Relaxed structures from a DFT study of C on Si's site near the interface of Al2O3 on 4H-SiC(0001)

They can include metastable forms and reference structures, such as a clean host or a free molecule. Learned potentials proposed many of the starting structures, and made any amorphous part.

A periodic cell (Al50C76H4O81Si74, charge -2), relaxed in r2SCAN:
285
Lattice="11.0974 0 0 -0.4268 11.0892 0 0.2194 0.2714 24.2736" pbc="T T T"
C 8.166 0.798 0.131
C 10.321 3.109 0.226
C 7.322 3.75 0.217
C 0.513 8.201 0.177
C 5.623 9.66 0.195
C 0.013 0.149 0.28
C 5.184 1.577 0.341
C 6.271 6.59 0.331
C 8.676 8.898 0.263
C 2.591 10.57 0.317
C 2.248 2.424 0.409
C 4.365 4.609 0.381
C 1.242 5.252 0.416
C 9.413 6.002 0.43
C 3.632 7.123 0.379
Si 3.896 9.074 0.612
Si 6.479 0.273 0.812
Si 8.608 2.52 0.779
Si 6.839 8.384 0.784
Si 0.873 9.939 0.807
Si 0.47 1.885 0.88
Si 5.631 3.318 0.899
Si 7.669 5.465 0.906
C 4.734 6.136 0.917
Si 1.813 6.973 0.875
Si 8.978 10.687 0.873
Si 3.505 1.127 0.99
Si 2.653 4.126 1.04
Si 9.95 7.703 0.962
Si 10.669 4.756 1.067
C 4.763 6.197 2.608
C 6.467 0.303 2.736
C 8.601 2.522 2.731
C 6.908 8.439 2.713
C 3.875 9.192 2.681
C 0.905 9.951 2.733
C 3.477 1.086 2.836
C 0.495 1.826 2.784
C 5.623 3.266 2.795
C 7.739 5.469 2.8
C 1.75 6.976 2.789
C 9.891 7.713 2.83
C 9.012 10.669 2.771
C 2.613 4.047 2.883
C 10.708 4.75 2.9
Si 5.165 7.948 3.28
Si 1.759 0.572 3.395
Si 9.871 1.308 3.385
Si 6.898 2.02 3.376
Si 3.919 2.804 3.443
Si 8.994 4.235 3.434
Si 6.025 5.003 3.381
Si 3.067 5.779 3.397
Si 8.162 7.209 3.389
Si 2.2 8.709 3.358
Si 10.304 9.45 3.395
Si 7.306 10.159 3.37
Si 4.332 10.884 3.357
Si 0.909 3.528 3.465
Si 0.067 6.489 3.453
C 5.175 7.942 5.236
C 1.762 0.561 5.296
C 9.874 1.304 5.295
C 6.889 2.028 5.29
C 3.908 2.784 5.328
C 0.915 3.517 5.345
C 9.008 4.245 5.327
C 6.023 5.004 5.291
C 3.06 5.753 5.304
C 0.062 6.475 5.337
C 8.165 7.212 5.294
C 2.188 8.698 5.281
C 10.305 9.442 5.295
C 7.311 10.161 5.279
C 4.327 10.901 5.276
Si 6.457 0.3 5.9
Si 3.477 1.045 5.906
Si 0.485 1.786 5.927
Si 8.585 2.521 5.927
Si 5.62 3.275 5.916
Si 2.629 4.022 5.93
Si 10.723 4.747 5.941
Si 7.733 5.49 5.918
Si 4.759 6.239 5.914
Si 1.773 6.976 5.923
Si 9.871 7.714 5.916
Si 6.875 8.438 5.894
Si 3.902 9.177 5.889
Si 0.916 9.922 5.911
Si 9.015 10.664 5.905
C 6.452 0.297 7.797
C 3.475 1.046 7.799
C 0.49 1.779 7.816
C 8.582 2.521 7.822
C 5.622 3.274 7.811
C 2.627 4.01 7.823
C 10.725 4.74 7.828
C 7.743 5.491 7.809
C 4.758 6.23 7.814
C 1.77 6.956 7.82
C 9.871 7.711 7.8
C 6.875 8.439 7.799
C 3.9 9.177 7.803
C 0.918 9.91 7.804
C 9.015 10.662 7.799
Si 8.148 0.789 8.434
Si 5.186 1.542 8.418
Si 2.203 2.279 8.434
Si 10.295 3.005 8.434
Si 4.339 4.502 8.438
Si 9.448 5.99 8.441
Si 3.475 7.457 8.447
Si 0.483 8.184 8.436
Si 8.583 8.934 8.429
Si 2.622 10.413 8.435
Si 10.732 11.135 8.425
Si 7.322 3.78 8.456
Si 1.338 5.23 8.453
Si 6.467 6.715 8.452
Si 5.603 9.664 8.452
C 8.129 0.779 10.336
C 5.184 1.55 10.295
C 2.207 2.28 10.347
C 10.283 2.986 10.316
C 4.338 4.49 10.341
C 9.466 5.999 10.315
C 6.472 6.707 10.341
C 0.491 8.168 10.332
C 8.581 8.937 10.312
C 2.62 10.422 10.345
C 10.737 11.118 10.314
C 7.331 3.794 10.38
C 1.334 5.206 10.365
C 3.465 7.449 10.353
C 5.594 9.657 10.372
Si 3.493 1.061 10.945
Si 0.486 1.762 10.899
Si 8.57 2.499 10.897
Si 5.628 3.263 10.929
Si 2.632 4.001 10.941
Si 10.694 4.723 10.949
Si 4.771 6.224 10.948
Si 9.869 7.72 10.949
Si 0.918 9.884 10.941
Si 9.01 10.652 10.905
Si 6.414 0.298 10.98
Si 7.792 5.543 11.032
Si 1.757 6.924 10.954
Si 6.885 8.423 11.002
Si 3.885 9.171 10.964
H 0.516 1.715 12.376
H 4.738 6.196 12.44
O 10.571 4.636 12.534
O 9.1 10.72 12.544
O 6.199 0.372 12.62
O 3.623 1.144 12.622
O 8.465 2.422 12.56
O 5.611 3.162 12.606
O 2.776 3.994 12.623
O 1.827 6.879 12.613
O 9.773 7.883 12.602
O 6.933 8.294 12.602
O 3.76 9.273 12.623
O 0.911 9.693 12.588
O 7.995 5.709 12.657
Al 4.262 10.867 13.522
Al 4.009 2.856 13.559
Al 8.124 7.401 13.559
Al 2.058 8.473 13.649
Al 6.914 2.305 13.728
Al 9.366 4.05 13.679
Al 10.188 9.414 13.675
Al 9.583 1.01 13.773
Al 2.564 5.372 13.935
O 10.342 2.579 14.175
O 10.485 11.084 14.444
O 7.969 0.999 14.599
O 5.083 1.835 14.626
O 7.733 3.73 14.562
O 8.746 8.86 14.611
O 2.758 10.125 14.643
O 3.944 4.335 14.714
O 2.891 7.041 14.692
O 0.527 8.781 14.749
O 2.043 1.609 14.893
O 1.27 4.498 14.948
Al 1.103 10.977 14.902
Al 0.729 2.742 15.094
O 9.756 5.164 15.069
O 7.647 6.775 15.214
O 5.17 10.447 15.168
Al 7.913 5.085 15.732
Al 6.702 11.177 15.802
Al 0.136 5.451 15.958
Al 3.861 9.555 16.093
Al 8.214 8.367 16.234
Al 4.723 1.302 16.282
Al 4.442 4.327 16.41
Al 2.865 7.106 16.453
O 0.971 6.862 16.554
Al 0.39 8.588 16.564
O 11.037 2.322 16.689
O 6.226 4.293 16.707
O 4.555 7.952 16.72
O 0.644 10.591 16.654
O 6.386 1.366 16.893
O 2.326 8.803 16.887
O 7.439 10.017 16.866
O 3.971 2.709 17.1
O 9.776 8.506 17.149
O 3.224 5.463 17.181
O 3.542 11.001 17.164
O 8.827 4.994 17.342
Al 0.281 0.849 17.595
O 0.324 4.684 17.599
O 7.354 7.461 17.635
Al 6.864 2.919 17.735
Al 10.038 3.524 17.767
O 8.552 2.545 18.043
Al 1.936 10.282 17.974
Al 5.657 7.716 18.122
Al 1.885 5.111 18.353
Al 8.53 6.378 18.407
O 1.882 0.928 18.466
O 9.676 11.188 18.541
Al 3.209 2.101 18.585
Al 7.148 10.275 18.65
O 0.619 9.028 18.735
O 5.553 9.468 18.75
Al 9.886 9.001 19.042
O 2.311 3.532 19.164
O 5.361 6.377 19.178
O 10.604 2.659 19.287
O 4.552 1.261 19.444
Al 9.162 1.406 19.411
O 6.16 3.453 19.355
O 9.764 7.155 19.388
O 2.861 9.653 19.444
O 7.362 0.773 19.492
Al 4.383 10.55 19.488
O 1.79 6.393 19.564
O 8.132 9.223 19.589
O 8.009 5.505 19.841
Al 1.809 8.177 19.786
Al 6.299 5.172 19.963
Al 0.949 2.966 20.199
Al 5.888 2.085 20.495
O 10.097 9.564 20.907
Al 9.343 6.323 20.962
O 9.647 1.035 21.141
O 1.551 1.563 21.109
O 0.693 4.36 21.2
O 4.508 10.565 21.238
O 2.43 7.917 21.447
Al 8.41 9.165 21.423
Al 1.571 6.032 21.499
Al 10.86 11.242 21.529
O 4.471 2.761 21.61
O 11 7.001 21.647
O 7.247 2.321 21.775
O 6.323 5.085 21.833
O 8.119 7.386 21.772
O 1.083 9.985 21.764
O 3.377 5.675 21.934
Al 2.815 9.955 21.892
O 9.238 4.735 22.026
O 5.471 7.877 21.953
O 7.175 10.349 21.953
Al 3.001 1.792 22.151
Al 8.317 0.891 22.374
Al 7.642 3.962 22.509
Al -0.014 8.64 22.482
Al 5.543 9.676 22.485
Al 6.66 6.78 22.595
Al 3.808 7.391 22.6
Al 4.131 4.297 22.727
Al 10.847 4.293 22.748
O 3.211 0.31 23.076
O 3.788 9.174 23.055
O 9.358 9.175 23.115
O 11.1 0.654 23.167
O 2.674 3.111 23.242
O 1.1 5.428 23.27
H 5.384 1.834 23.521
H 9.693 6.313 23.616

A periodic cell (Al50C76H4O81Si74, charge -2), relaxed in r2SCAN:
285
Lattice="11.0974 0 0 -0.4268 11.0892 0 0.2194 0.2714 24.2736" pbc="T T T"
C 4.732 6.121 0.028
C 8.191 0.789 0.124
C 4.389 4.526 0.136
C 6.376 6.578 0.119
C 10.352 3.105 0.22
C 7.347 3.738 0.181
C 0.559 8.181 0.223
C 5.622 9.642 0.198
C 0.057 0.12 0.295
C 5.197 1.551 0.326
C 8.698 8.887 0.263
C 2.272 2.382 0.391
C 1.301 5.249 0.399
C 9.45 5.999 0.415
C 2.647 10.492 0.402
Si 6.488 0.268 0.805
Si 8.623 2.523 0.766
Si 5.635 3.319 0.821
Si 7.682 5.466 0.837
Si 6.844 8.347 0.751
Si 3.97 8.979 0.794
Si 0.49 1.873 0.884
Si 0.905 9.921 0.872
Si 9.001 10.68 0.867
Si 3.525 1.095 1.008
Si 2.717 4.126 0.972
Si 1.856 6.947 1.009
Si 9.965 7.697 0.981
Si 10.701 4.763 1.056
C 4.013 6.927 1.133
C 6.444 0.34 2.731
C 8.581 2.552 2.714
C 5.582 3.328 2.735
C 7.681 5.516 2.747
C 4.55 6.413 2.657
C 6.857 8.462 2.702
C 3.455 1.129 2.848
C 0.477 1.849 2.784
C 2.599 4.097 2.84
C 9.848 7.74 2.84
C 3.843 9.263 2.768
C 0.881 9.972 2.779
C 8.994 10.692 2.766
C 10.678 4.781 2.89
C 1.677 7.013 2.871
Si 6.866 2.077 3.349
Si 5.921 5.106 3.272
Si 1.739 0.604 3.41
Si 9.848 1.337 3.38
Si 3.89 2.855 3.424
Si 0.891 3.56 3.448
Si 8.945 4.273 3.407
Si 8.113 7.243 3.377
Si 5.121 8.037 3.371
Si 2.164 8.749 3.422
Si 10.273 9.475 3.412
Si 7.281 10.189 3.36
Si 4.307 10.949 3.389
Si 2.982 5.823 3.466
Si 0.003 6.518 3.482
C 5.966 5.067 5.229
C 1.736 0.597 5.306
C 9.845 1.341 5.29
C 6.855 2.078 5.268
C 3.873 2.83 5.316
C 0.886 3.553 5.333
C 8.968 4.286 5.306
C 3.005 5.783 5.347
C 8.127 7.253 5.286
C 5.149 8.004 5.29
C 2.161 8.733 5.324
C 10.273 9.475 5.307
C 7.283 10.201 5.274
C 4.301 10.953 5.296
C 0.016 6.51 5.356
Si 6.433 0.348 5.897
Si 3.449 1.093 5.912
Si 0.457 1.823 5.924
Si 8.551 2.563 5.912
Si 5.584 3.331 5.887
Si 2.593 4.054 5.945
Si 10.685 4.779 5.938
Si 7.684 5.532 5.89
Si 4.718 6.284 5.919
Si 9.83 7.749 5.925
Si 6.85 8.485 5.912
Si 3.874 9.229 5.922
Si 0.884 9.96 5.928
Si 8.986 10.702 5.906
Si 1.728 7.009 5.953
C 6.43 0.34 7.793
C 3.447 1.087 7.803
C 0.463 1.816 7.813
C 8.553 2.559 7.809
C 5.593 3.319 7.791
C 2.596 4.042 7.833
C 10.695 4.772 7.824
C 7.707 5.527 7.79
C 4.728 6.267 7.816
C 1.736 6.992 7.839
C 9.839 7.747 7.806
C 6.854 8.48 7.807
C 3.873 9.22 7.822
C 0.889 9.948 7.814
C 8.989 10.699 7.799
Si 8.125 0.828 8.429
Si 5.162 1.585 8.41
Si 2.174 2.314 8.442
Si 10.266 3.039 8.426
Si 7.291 3.817 8.445
Si 4.311 4.538 8.44
Si 9.415 6.022 8.433
Si 6.438 6.753 8.449
Si 0.451 8.221 8.445
Si 8.557 8.973 8.436
Si 2.593 10.453 8.443
Si 10.705 11.173 8.428
Si 1.308 5.262 8.462
Si 3.448 7.493 8.453
Si 5.581 9.707 8.455
C 8.114 0.814 10.33
C 5.164 1.586 10.287
C 10.262 3.018 10.304
C 4.317 4.521 10.345
C 9.439 6.028 10.309
C 6.448 6.743 10.335
C 0.465 8.203 10.334
C 8.56 8.97 10.315
C 2.597 10.454 10.347
C 10.716 11.153 10.314
C 2.185 2.311 10.354
C 7.306 3.825 10.373
C 1.311 5.237 10.373
C 3.444 7.483 10.352
C 5.578 9.698 10.369
Si 3.474 1.089 10.939
Si 0.462 1.795 10.898
Si 8.553 2.534 10.887
Si 5.607 3.293 10.935
Si 10.669 4.752 10.944
Si 4.749 6.258 10.948
Si 9.846 7.749 10.946
Si 0.897 9.917 10.946
Si 8.992 10.683 10.905
Si 6.401 0.338 10.969
Si 2.612 4.032 10.951
Si 7.763 5.576 11.026
Si 1.734 6.961 10.957
Si 6.864 8.458 11.002
Si 3.871 9.205 10.956
H 0.487 1.751 12.373
H 4.721 6.23 12.44
O 10.545 4.643 12.527
O 9.093 10.737 12.542
O 6.209 0.429 12.614
O 3.615 1.156 12.613
O 8.467 2.45 12.55
O 5.594 3.17 12.612
O 2.775 4.009 12.634
O 7.951 5.749 12.645
O 1.807 6.925 12.607
O 9.752 7.897 12.598
O 6.912 8.329 12.601
O 3.774 9.299 12.608
O 0.896 9.723 12.59
Al 8.102 7.42 13.548
Al 4.272 10.885 13.52
Al 3.994 2.828 13.569
Al 2.051 8.474 13.646
Al 6.917 2.284 13.696
Al 9.374 4.016 13.677
Al 10.189 9.409 13.675
Al 9.597 0.995 13.783
Al 2.582 5.337 13.972
O 10.351 2.562 14.181
O 10.496 11.074 14.447
O 7.735 3.716 14.55
O 7.978 0.99 14.586
O 5.069 1.78 14.617
O 8.725 8.882 14.602
O 2.759 10.113 14.612
O 3.948 4.285 14.746
O 2.91 7.003 14.69
O 0.519 8.751 14.729
O 2.061 1.609 14.868
Al 1.122 10.976 14.885
O 1.276 4.476 14.96
Al 0.741 2.726 15.097
O 9.771 5.146 15.051
O 5.202 10.39 15.125
O 7.667 6.772 15.209
Al 7.941 5.076 15.709
Al 6.713 11.14 15.77
Al 0.139 5.425 15.971
Al 3.878 9.526 16.055
Al 8.222 8.361 16.225
Al 4.742 1.281 16.287
Al 4.465 4.296 16.439
O 0.976 6.836 16.549
Al 2.876 7.077 16.455
Al 0.41 8.564 16.542
O 0.671 10.575 16.632
O 11.069 2.294 16.694
O 6.255 4.273 16.706
O 4.571 7.934 16.738
O 2.333 8.777 16.81
O 6.418 1.335 16.874
O 7.432 10.001 16.869
O 9.791 8.504 17.117
O 3.541 10.981 17.087
O 4.031 2.674 17.155
O 3.244 5.433 17.197
O 8.87 4.964 17.31
Al 0.336 0.822 17.595
O 0.359 4.651 17.616
O 7.382 7.445 17.633
Al 6.907 2.888 17.7
Al 10.077 3.49 17.778
Al 1.985 10.234 17.931
O 8.59 2.513 18.058
Al 5.682 7.686 18.129
Al 1.923 5.055 18.381
Al 8.583 6.361 18.363
O 1.937 0.877 18.464
O 9.725 11.164 18.539
Al 3.285 2.013 18.634
Al 7.142 10.27 18.644
O 0.644 9 18.709
O 5.588 9.42 18.82
Al 9.921 9.007 18.995
O 2.367 3.462 19.19
O 5.419 6.324 19.167
O 10.655 2.619 19.297
O 6.186 3.391 19.326
O 9.815 7.149 19.335
O 2.904 9.521 19.329
Al 9.222 1.376 19.424
O 7.386 0.765 19.525
O 4.616 1.088 19.493
O 1.807 6.359 19.574
O 8.179 9.249 19.561
Al 4.371 10.376 19.646
O 8.097 5.445 19.782
Al 1.813 8.165 19.827
Al 6.382 5.114 19.909
Al 1.006 2.88 20.221
Al 5.997 1.992 20.436
Al 9.427 6.296 20.893
O 10.145 9.554 20.894
O 1.592 1.424 21.081
O 9.702 0.994 21.156
O 0.75 4.287 21.211
O 2.621 7.823 21.44
Al 8.463 9.171 21.375
O 4.398 10.264 21.401
Al 1.636 5.97 21.465
Al -0.164 11.158 21.518
O 4.491 2.561 21.58
O -0.01 6.984 21.598
O 8.224 7.392 21.646
O 1.159 9.81 21.732
O 7.306 2.309 21.755
O 6.431 5.086 21.751
O 3.406 5.497 21.836
O 5.579 7.905 21.855
O 7.215 10.341 21.948
O 9.3 4.738 22.006
Al 3.041 1.544 22.15
Al 2.834 9.589 22.184
Al 8.364 0.891 22.373
Al 7.692 3.963 22.476
Al 6.787 6.775 22.457
Al 4.064 7.107 22.525
Al -0.005 8.578 22.507
Al 5.659 9.605 22.52
Al 4.063 4.06 22.629
Al 10.893 4.28 22.744
O 9.382 9.137 23.11
O 2.828 11.172 23.146
O 11.229 0.568 23.163
O 2.645 2.912 23.184
O 1.146 5.443 23.256
O 3.695 8.688 23.419
H 5.38 1.792 23.507
H 9.734 6.327 23.602

A periodic cell (Al50C76H4O81Si74, charge -2), relaxed in r2SCAN:
285
Lattice="11.0974 0 0 -0.4268 11.0892 0 0.2194 0.2714 24.2736" pbc="T T T"
C 8.171 0.825 0.12
C 4.117 4.499 0.142
C 3.901 6.086 0.14
C 10.273 3.077 0.217
C 7.27 3.81 0.208
C 0.557 8.167 0.15
C 5.673 9.724 0.211
C 0.056 0.094 0.289
C 5.155 1.617 0.329
C 8.73 8.939 0.276
C 2.167 2.305 0.38
C 1.16 5.153 0.389
C 9.403 6.015 0.417
C 6.362 6.758 0.365
C 2.652 10.494 0.408
Si 6.479 0.337 0.807
Si 8.561 2.552 0.773
Si 5.533 3.411 0.829
Si 1.831 6.83 0.811
Si 6.931 8.478 0.806
Si 4.065 9.038 0.787
Si 0.424 1.841 0.885
Si 7.657 5.525 0.913
Si 0.919 9.899 0.863
Si 9.005 10.715 0.86
Si 3.494 1.101 0.999
Si 2.553 4.021 0.984
C 4.864 6.833 1.02
Si 9.976 7.707 0.957
Si 10.608 4.729 1.051
C 4.797 6.362 2.621
C 6.466 0.36 2.733
C 8.586 2.566 2.724
C 5.592 3.346 2.747
C 1.78 6.996 2.735
C 6.933 8.511 2.735
C 3.899 9.231 2.743
C 3.473 1.121 2.841
C 0.486 1.847 2.784
C 2.611 4.076 2.833
C 7.742 5.52 2.799
C 9.908 7.742 2.821
C 0.917 9.957 2.765
C 9.029 10.713 2.762
C 10.701 4.773 2.884
Si 6.014 5.082 3.345
Si 3.102 5.822 3.343
Si 1.759 0.598 3.401
Si 9.864 1.35 3.386
Si 6.876 2.091 3.354
Si 3.912 2.85 3.423
Si 0.909 3.558 3.45
Si 8.986 4.276 3.431
Si 0.083 6.511 3.425
Si 8.175 7.258 3.392
Si 5.205 8.027 3.362
Si 2.213 8.725 3.367
Si 10.31 9.479 3.4
Si 7.321 10.224 3.376
Si 4.336 10.943 3.374
C 1.763 0.596 5.297
C 9.872 1.348 5.293
C 6.881 2.084 5.273
C 3.906 2.828 5.312
C 0.92 3.555 5.33
C 9.009 4.288 5.321
C 6.022 5.056 5.269
C 3.073 5.791 5.269
C 0.075 6.511 5.315
C 8.173 7.258 5.294
C 5.195 8.007 5.281
C 2.2 8.726 5.282
C 10.306 9.479 5.296
C 7.319 10.217 5.282
C 4.331 10.95 5.283
Si 6.461 0.354 5.898
Si 3.477 1.092 5.904
Si 0.487 1.826 5.922
Si 8.58 2.567 5.92
Si 5.616 3.328 5.903
Si 2.634 4.066 5.916
Si 10.728 4.785 5.93
Si 7.732 5.534 5.909
Si 4.764 6.285 5.909
Si 1.785 7.004 5.914
Si 9.881 7.749 5.91
Si 6.892 8.493 5.91
Si 3.909 9.225 5.905
Si 0.921 9.955 5.909
Si 9.022 10.708 5.908
C 6.456 0.344 7.792
C 3.475 1.089 7.796
C 0.492 1.819 7.81
C 8.581 2.562 7.814
C 5.62 3.318 7.801
C 2.629 4.052 7.813
C 10.729 4.779 7.817
C 7.743 5.53 7.801
C 4.759 6.27 7.808
C 1.775 6.991 7.812
C 9.878 7.746 7.794
C 6.886 8.483 7.804
C 3.902 9.222 7.81
C 0.922 9.947 7.8
C 9.021 10.702 7.799
Si 8.152 0.83 8.429
Si 5.187 1.586 8.413
Si 2.204 2.322 8.43
Si 10.295 3.044 8.426
Si 4.339 4.543 8.436
Si 9.45 6.026 8.435
Si 6.468 6.756 8.446
Si 3.478 7.496 8.445
Si 0.488 8.219 8.431
Si 8.592 8.972 8.429
Si 5.609 9.71 8.45
Si 2.622 10.455 8.437
Si 10.738 11.174 8.424
Si 7.32 3.82 8.451
Si 1.34 5.267 8.451
C 8.134 0.815 10.329
C 5.184 1.588 10.289
C 2.209 2.319 10.344
C 10.284 3.021 10.307
C 4.338 4.527 10.341
C 9.464 6.031 10.31
C 6.471 6.745 10.331
C 3.467 7.488 10.347
C 0.489 8.203 10.323
C 8.586 8.971 10.308
C 2.619 10.459 10.343
C 10.741 11.154 10.312
C 7.328 3.827 10.376
C 1.334 5.242 10.366
C 5.602 9.701 10.364
Si 3.493 1.095 10.939
Si 0.487 1.799 10.895
Si 8.572 2.534 10.891
Si 5.626 3.298 10.932
Si 2.633 4.039 10.946
Si 10.691 4.755 10.949
Si 4.771 6.263 10.945
Si 9.868 7.751 10.945
Si 0.919 9.916 10.945
Si 9.013 10.685 10.9
Si 6.42 0.34 10.973
Si 7.786 5.577 11.024
Si 1.757 6.965 10.951
Si 6.886 8.46 10.994
Si 3.894 9.211 10.955
H 0.518 1.756 12.371
H 4.744 6.237 12.436
O 10.555 4.649 12.532
O 9.091 10.737 12.538
O 6.215 0.435 12.617
O 3.622 1.168 12.615
O 8.468 2.444 12.554
O 5.604 3.184 12.609
O 2.781 4.019 12.631
O 7.971 5.742 12.646
O 1.813 6.927 12.602
O 9.759 7.902 12.598
O 6.925 8.326 12.593
O 3.8 9.314 12.604
O 0.905 9.713 12.587
Al 4.269 10.886 13.514
Al 4.01 2.855 13.563
Al 8.102 7.414 13.551
Al 6.909 2.285 13.706
Al 9.367 4.029 13.678
Al 2.016 8.469 13.66
Al 10.166 9.412 13.68
Al 9.581 1.002 13.782
Al 2.561 5.34 13.979
O 10.343 2.567 14.173
O 10.478 11.075 14.444
O 7.967 0.992 14.6
O 5.072 1.811 14.621
O 7.724 3.719 14.553
O 8.708 8.875 14.608
O 2.733 10.101 14.608
O 2.869 7.005 14.703
O 0.487 8.749 14.737
O 3.932 4.302 14.751
O 2.038 1.599 14.9
Al 1.097 10.971 14.903
O 1.258 4.473 14.972
Al 0.72 2.721 15.11
O 9.752 5.143 15.069
O 5.169 10.42 15.14
O 7.645 6.767 15.209
Al 7.916 5.073 15.72
Al 6.689 11.158 15.791
Al 0.119 5.421 15.987
Al 3.839 9.538 16.06
Al 8.184 8.355 16.23
Al 4.714 1.287 16.281
Al 4.432 4.308 16.451
Al 2.838 7.089 16.469
O 0.942 6.837 16.568
Al 0.368 8.565 16.557
O 0.618 10.57 16.644
O 11.014 2.29 16.693
O 6.221 4.281 16.719
O 4.532 7.945 16.735
O 2.29 8.787 16.815
O 6.383 1.345 16.893
O 7.4 10.001 16.88
O 9.747 8.489 17.133
O 3.496 10.993 17.088
O 4.002 2.68 17.155
O 3.207 5.445 17.211
O 8.83 4.971 17.332
Al 0.28 0.821 17.608
O 0.323 4.647 17.632
O 7.33 7.442 17.634
Al 6.851 2.903 17.735
Al 10.031 3.489 17.781
Al 1.94 10.234 17.94
O 8.534 2.529 18.084
Al 5.632 7.692 18.134
Al 1.881 5.084 18.401
Al 8.517 6.359 18.389
O 1.892 0.885 18.456
Al 3.244 2.017 18.624
O 9.669 11.151 18.555
O 0.586 9.011 18.724
Al 7.102 10.266 18.66
O 5.543 9.425 18.819
Al 9.864 8.998 19.006
O 2.33 3.471 19.183
O 5.354 6.344 19.182
O 10.613 2.584 19.279
O 2.861 9.515 19.332
Al 9.164 1.371 19.434
O 6.118 3.413 19.365
O 9.737 7.151 19.376
O 7.345 0.761 19.54
O 4.567 1.088 19.498
O 1.738 6.395 19.595
O 8.121 9.229 19.587
Al 4.326 10.373 19.65
O 8.011 5.468 19.818
Al 1.728 8.219 19.902
Al 6.297 5.15 19.973
Al 0.964 2.866 20.185
Al 5.909 2.007 20.463
Al 9.334 6.295 20.935
O 10.086 9.542 20.913
O 1.528 1.406 21.04
O 9.644 0.991 21.181
O 0.66 4.262 21.172
Al 1.548 5.927 21.446
Al 8.398 9.153 21.405
O 4.364 10.236 21.398
O 2.567 7.82 21.511
Al -0.218 11.157 21.497
O 4.391 2.542 21.595
O 11.025 6.976 21.612
O 1.148 9.781 21.615
O 7.221 2.308 21.781
O 6.37 5.108 21.824
O 3.322 5.451 21.76
O 8.147 7.377 21.769
O 9.233 4.714 22.013
O 5.49 7.821 21.959
O 7.143 10.317 21.955
Al 2.941 1.51 22.146
Al 2.803 9.588 22.204
Al 8.276 0.878 22.37
Al 7.622 3.965 22.502
Al -0.049 8.591 22.473
Al 3.9 4.031 22.621
Al 6.706 6.768 22.632
Al 3.903 7.082 22.561
Al 5.582 9.566 22.561
Al 10.822 4.214 22.722
O 9.364 9.195 23.114
O 2.783 11.157 23.144
O 0.256 0.559 23.15
O 2.513 2.861 23.18
O 1.078 5.345 23.229
O 3.766 8.769 23.442
H 5.347 1.844 23.51
H 9.684 6.305 23.604
